DFT results

PBEsol gives ZrO2 in P42/nmc (+2% biaxial strain in the (100) plane) a wavenumber of the lowest-lying optical phonon at the Brillouin zone centre (negative if imaginary) of -36.00 cm⁻¹. r2SCAN+SOC predicts that Au2Ag2Al in I4/mmm has an atomic volume of 16.7 A^3/atom. PET-OMat-S (machine-learned potential) gives FeCrV4 in P4/mmm a formation energy from the elements of -0.12 eV per atom. LDA predicts that BiAuCa2 in Fm-3m has a computed band gap of 0.00 eV. PET-OMat-S (machine-learned potential) predicts that Ga5InSb4As2 in P1 has a Debye temperature ΘD from the average sound velocity of 247.2 K. HSE06 gives LaHTe2 in P21/m a computed band gap of 1.98 eV. r2SCAN predicts that HfCaSe3 in P-1 has a hole effective mass (harmonic mean over directions) of 0.414 m_e. PET-MAD-S 1.6 (machine-learned potential) predicts that RuHfY4 in P4/mmm has an atomic volume of 27.0 A^3/atom. WC gives BaCa2Ta2O8 in R3m (remark: doubtful) a hole effective mass (harmonic mean over directions) of 2.580 m_e. TASK predicts that TaSiAs in P4/nmm has an electronic DOS in a window of about ±0.2 eV centered on the Fermi energy of 0.215 states/eV per atom. PBEsol gives Pt5PdCo2 in I4/mmm (+2.4% uniaxial strain along [001]) an electronic DOS in a window of about ±0.2 eV centered on the Fermi energy of 1.396 states/eV per atom, an electron spin polarization in an energy window around EF of -47.56 %, a max. atomic spin moment ms of 1.962 μ_B and a tension-positive uniaxial stress of 5.223 GPa. PBEsol predicts that SnNi8 in I4/mmm (-1.5% biaxial strain in the (001) plane) has a magnetic moment per atom of 0.25 Bohr magnetons per atom.